{"formula": "ZrPbK2Te4", "sg": "P2/m", "xc": "r2SCAN+rVV10", "electrons per atom (filled shells, K 3p)": 6.0, "band centre from the valence band top (filled shells, K 3p) [eV]": -14.35, "electrons per atom (filled shells, Pb 6s)": 1.9, "band centre from the valence band top (filled shells, Pb 6s) [eV]": -7.44, "electrons per atom (filled shells, Pb 6p)": 1.8, "electrons per atom (filled shells, Zr 4d)": 2.7}
{"formula": "ZnGe13Si17P", "sg": "Pm", "xc": "r²SCAN", "electrons per atom (filled shells, Si 3p)": 2.8, "band centre from the Fermi level (filled shells, Si 3p) [eV]": -3.73, "electrons per atom (filled shells, P 3p)": 4.0, "band centre from the Fermi level (filled shells, P 3p) [eV]": -3.17}
{"formula": "SnBaSb", "sg": "P-6m2", "xc": "r2SCAN+rVV10", "electrons per atom (filled shells, Sb 5s)": 1.7, "band centre from the Fermi level (filled shells, Sb 5s) [eV]": -9.34, "electrons per atom (filled shells, Sb 5p)": 3.8, "band centre from the Fermi level (filled shells, Sb 5p) [eV]": -2.76}
{"formula": "Al3Pd2Ru", "sg": "P4/mmm", "xc": "r²SCAN", "electrons per atom (filled shells, Ru 4d)": 7.7, "band centre from the Fermi level (filled shells, Ru 4d) [eV]": -2.63, "electrons per atom (filled shells, Pd 4d)": 9.3, "band centre from the Fermi level (filled shells, Pd 4d) [eV]": -4.29, "electrons per atom (filled shells, Al 3p)": 2.1, "band centre from the Fermi level (filled shells, Al 3p) [eV]": -4.41}